Q: What does B1WC give for CsLi5Bi2 [P3m1]?
A: The volume per atom is 28 A^3/atom.